First-principles data

Compound	Symmetry	Method	Remark	Heat of formation [eV atom⁻¹]	observed
orthorhombic In5AlP5Sb	Pmm2	MACE-MPA-0 (machine-learned potential)	-	-0.25	-
tetragonal K3CrO8	I-42m	AM05	-	-1.13	-
orthorhombic CrCo3	Pmmm	DFT (PBEsol)	-	0.05	-
CaCuAs	P4/nmm	PET-MAD-S 1.6 (machine-learned potential)	-	-0.87	-
monoclinic SnPtSSe3	Cm	r2SCAN+D3(BJ)	-	-0.49	-
Y4Sc3	I4/mmm	DFT-LDA	-	0.05	-
tetragonal Ta2Al	I4/mmm	rSCAN	doubtful: it includes the strain energy of another functional's geometry	-0.15	Ta2Al (P42/mnm): formation enthalpy = -34.2 kJ/mol (298 K, Knudsen effusion mass spectrometry)
cubic PtZn7	Fm-3m	WC	-	-0.19	-
tetragonal Ba2Pt4GeSb3	P-4m2	DFT (PBEsol)	-	-0.79	-
NbW3S5Te3	P3m1	rev-vdW-DF2	-	-0.63	-
tetragonal Mn5FeAu2N2	I4/mmm	r2SCAN meta-GGA	-	-0.46	-
tetragonal Y5SiS4	I4/m	r2SCAN meta-GGA	-	-2.07	-
tetragonal Co5AlSi4	P4/mmm	PET-OMat-S (machine-learned potential)	-	-0.48	-
tetragonal Y2AsBi	P4/mmm	MS1	-	-1.25	-
orthorhombic Cu2In3Sn	Cmmm	r2SCAN meta-GGA	-	0.21	-
cubic AlSe	Fm-3m	DFT-LDA	-	-0.50	-
cubic PtCuGaZn	F-43m	MACE-MPA-0 (machine-learned potential)	-	-0.35	-
Sc4RhCo2Mg	R-3m	r2SCAN+rVV10	doubtful: it includes the strain energy of another functional's geometry	-0.35	-
trigonal MoTi2S4Se2	P-3m1	r2SCAN+rVV10	-	-1.19	-
triclinic Mg2MnAs2O8	P-1	r2SCAN meta-GGA	doubtful: it includes the strain energy of another functional's geometry	-2.08	-
CrTiH5	Immm	r2SCAN meta-GGA	-	0.07	-
hexagonal CoGa2Al6	P-62m	WC	doubtful: it includes the strain energy of another functional's geometry	-0.17	-
KIF6	R-3m	r2SCAN meta-GGA	-	-2.02	-
hexagonal Cs2Zn2BiP	P-6m2	DFT (PBEsol)	-	-0.25	-
rhombohedral SrB2PbS6	R-3	DFT (PBEsol)	-	-0.61	-
monoclinic VTiNbS6	Cm	rev-vdW-DF2	-	-1.17	-
orthorhombic Ca2MgCu2	Immm	HSE06 hybrid DFT	-	-0.11	-
orthorhombic MnFeIn	Pnma	r2SCAN meta-GGA	-	0.08	-
orthorhombic WSeS	Imm2	BEEF-vdW	doubtful: it includes the strain energy of another functional's geometry	-0.64	-
tetragonal YPt2Ge2	P4/nmm	HSE06 hybrid DFT	-	-1.02	-
rhombohedral Ti2CoCuAl4	R-3m	MS0	doubtful: it includes the strain energy of another functional's geometry	-0.23	-
orthorhombic NiOBr	Pmmn	r2SCAN+rVV10	-	-0.87	-